DFT results

Q: What does r2SCAN ΔSCF give for an O atom (of a hydroxyl; neighbours Zn at 2.04 Å (which has 4 O), Zn at 2.05 Å (4 O), Zn at 2.12 Å (4 O); H at 0.979 Å; 0.98 Å from the defect) at interstitial H (charge +1; as a hydroxyl; nearest metals Zn at 2.3 Å, Zn at 2.4 Å, Ga at 2.5 Å, Zn at 2.5 Å and Zn at 2.5 Å) in Ga-Zn-O in the amorphous phase (Ga:Zn at. ratio 1:2) (remark: a learned potential made the glass; without the cell's charged background, about 0.2 eV higher per unit of positive charge)?
A: The O 1s chemical shift in binding energy, referenced to the average of all O sites in the defect-free film is 1.62 eV.

Q: What does HSE06 ΔSCF on r2SCAN+rVV10 geometries give for an O atom (in C4H10AlO3; bonded to O and C) of the adsorbed product of the step O-AlEt2* + O3 → O-AlEt(OOOEt)* (earlier: AlEt3 monomer binds at O-H and loses Et as C2H6) on α-cristobalite SiO2(101) slab with single (Q3) silanols at a coverage of 4.9 nm⁻² (adsorbate coverage of 0.61 per nm²) (remark: not checked against measurements; the product may have lower forms)?
A: The ΔBE(O 1s) vs. O bonded to O in O3(g) is -2.91 eV.

Task: estimate the HSE06 ΔSCF on r2SCAN geometries result for the O atom (of those within 4 Å) whose 1s level changes most at interstitial H (charge -1) in amorphous Ga-Zn oxide (Ga:Zn = 1:1) (remark: not checked against measurements; a learned potential made the glass; without the cell's charged background, about 0.2 eV higher per unit of positive charge; some sites aren't minima in HSE06; some sites include a lasting rearrangement of the glass; most sites probably have a lower form).
Answer: mean O 1s core-level binding-energy shift over 34 sites (relative to the O mean in the defect-free film) -0.40 eV, O 1s core-level binding energy shift relative to the O average in the defect-free film (minimum over 34 sites) -1.42 eV, highest O 1s core-level shift among 34 sites, relative to the mean O 1s binding energy of the defect-free film 0.62 eV, O 1s XPS binding energy shift from the oxygen average of the defect-free film, mean of the 9 sites coordinated to 2 Ga and 1 Zn -0.43 eV, O 1s XPS binding energy shift from the oxygen average of the defect-free film, mean of the 6 sites coordinated to 2 Ga and 2 Zn -0.32 eV and O 1s XPS binding energy shift from the oxygen average of the defect-free film, mean of the 8 sites coordinated to 1 Ga and 2 Zn -0.75 eV

Task: estimate the HSE06 ΔSCF on r2SCAN geometries result for an O atom (neighbours Ga at 1.86 Å (which has 5 O), Ga at 2.01 Å (5 O), In at 2.11 Å (5 O); H at 2.21 Å; 2.21 Å from the defect) at an O vacancy with one H 2.6 Å away (charge -1; as H on metal; the missing O was bonded to 1 In, 1 Ga and 1 Zn; the metals nearest to the vacant site are In at 1.5 Å, Ga at 1.6 Å, Ga at 2.6 Å, Ga at 3.5 Å and Ga at 3.6 Å) in amorphous-phase InGaZnO4 (remark: not checked against measurements; a learned potential made the glass; the structure isn't a minimum in HSE06; metals trap two of the electrons, and in HSE06 such forms are almost never as stable as charge +1; without the cell's charged background, about 0.2 eV higher per unit of positive charge).
Answer: O 1s chemical shift in binding energy, referenced to the average of all O sites in the defect-free film -0.93 eV

Q: What does HSE06 ΔSCF on r2SCAN geometries give for F on O's site next to Hf on Al's site in α-Al2O3 (R-3c) (charge 0, atom: O with 2 Al at 1.77 to 1.79 Å and 1 Hf at 2.05 Å, 2.0 Å from the defect) (remark: such values missed their lab check)?
A: The O 1s core-level binding energy shift from the defect-free crystal is -1.12 eV.

Q: What does HSE06 ΔSCF on r2SCAN geometries give for hafnium at the lanthanum position neighboring a missing oxygen atom in A-lanthana (charge +1, on the O site with 6 La at 2.73 Å, atom: O with 1 Hf at 2.20 Å, 4 La at 2.67 to 2.79 Å and 2 O at 2.75 to 2.78 Å, 2.2 Å from the defect) (remark: such values missed their lab check)?
A: The O 1s BE shift referenced to the same crystallographic site in the pristine host is 0.28 eV and the ΔEB(O 1s) relative to the perfect-crystal O site average is 0.02 eV.

Task: estimate the LAK ΔSCF on r2SCAN geometries result for an O atom (neighbours Ga at 1.84 Å (which has 4 O), Ga at 1.86 Å (4 O), In at 2.14 Å (5 O); 2.4 Å from the defect) at interstitial H (charge -1; as H on metal; nearest metals Ga at 1.9 Å, In at 1.9 Å, Ga at 3.0 Å, Ga at 3.2 Å and Ga at 3.3 Å) in amorphous In-Ga-Zn oxide (In:Ga:Zn = 2:3:1) (remark: not checked against measurements; a learned potential made the glass; usually not the lowest form at this charge; without the cell's charged background, about 0.2 eV higher per unit of positive charge).
Answer: O 1s chemical shift in binding energy, referenced to the average of all O sites in the defect-free film -0.32 eV

Task: estimate the r2SCAN ΔSCF result for an O atom (of a hydroxyl; neighbours Ga at 1.89 Å (which has 5 O), Ga at 1.99 Å (4 O); H at 0.987 Å; 0.99 Å from the defect) at interstitial H (charge -1; as a hydroxyl; nearest metals Ga at 2.4 Å, Ga at 2.5 Å, Ga at 2.7 Å, Ga at 2.7 Å and Ga at 2.8 Å) in amorphous-phase Ga2O3 (remark: a learned potential made the glass; metals trap two of the electrons; without the cell's charged background, about 0.2 eV higher per unit of positive charge).
Answer: O 1s chemical shift in binding energy, referenced to the average of all O sites in the defect-free film 0.53 eV

Q: What does r2SCAN ΔSCF give for an O atom (neighbours Zn at 1.88 Å (which has 4 O), Zn at 1.93 Å (3 O), In at 2.03 Å (5 O); 2.92 Å from the defect) at an O vacancy holding one H (charge -1; as H on metal; the missing O was bonded to 2 In and 2 Zn; nearest metals In at 2.0 Å, Zn at 2.0 Å, In at 2.1 Å, Zn at 2.3 Å and Ga at 3.4 Å) in amorphous In-Ga-Zn-O (In:Ga:Zn = 2:1:2) (remark: not checked against measurements; a learned potential made the glass; it may ionize in a larger cell; metals trap two of the electrons, and in HSE06 such forms are almost never as stable as charge +1; without the cell's charged background, about 0.2 eV higher per unit of positive charge)?
A: The O 1s chemical shift in binding energy, referenced to the average of all O sites in the defect-free film is -0.74 eV.

Task: estimate the r2SCAN ΔSCF on HSE06 geometries result for an O atom (bonded to 2 Ge at 1.76 Å with an angle of 136°; 3.5 Å from the defect's centre; 0.9 Å into the amorphous GeO2 from the interface) at a Ge dangling bond (backed by three Ge) (charge 0; spin moment 1 μB; 1.5 Å into the Ge from the interface) in a stack of (001)Ge/GeO2 structure (remark: atoms' shifts narrowly missed their lab check; one small model of the interface; the mean of any spin-split line).
Answer: O 1s chemical shift from the average binding energy in the bulk-like region of the amorphous GeO2 in the absence of the defect -1.01 eV

Q: What does r2SCAN ΔSCF on r2SCAN+rVV10 geometries give for an O atom (bonded to H and C, and to Hf of the surface; donating an H bond to O) of intact adsorbed HCOOH on bare monoclinic HfO2(001) (coverage 0.95 per nm²) (remark: not checked against measurements; the surface is metastable, as it has a lower form; at best metastable, as a reacted form is lower; a bond of the surface opens)?
A: The ΔBE(O 1s) vs. O bonded to H and C in HCOOH(g) is -1.87 eV, the O 1s CLS, initial-state component, relative to O bonded to H and C in HCOOH(g) is 0.27 eV and the final-state (screening) part of the O 1s shift relative to O bonded to H and C in gaseous HCOOH is -2.14 eV.

Task: estimate the LAK ΔSCF on r2SCAN geometries result for an O atom (of a hydroxyl; neighbours Ga at 1.90 Å (which has 4 O), Zn at 1.98 Å (4 O), Zn at 2.46 Å (3 O); H at 0.987 Å; 0.99 Å from the defect) at interstitial H (charge -1; as a hydroxyl; nearest metals Ga at 2.4 Å, Zn at 2.5 Å, Zn at 2.6 Å, Zn at 2.6 Å and Ga at 2.7 Å) in amorphous Ga-Zn oxide (Ga:Zn = 2:1) (remark: a learned potential made the glass; metals trap two of the electrons; includes a lasting rearrangement of the glass; without the cell's charged background, about 0.2 eV higher per unit of positive charge).
Answer: O 1s chemical shift in binding energy, referenced to the average of all O sites in the defect-free film 1.47 eV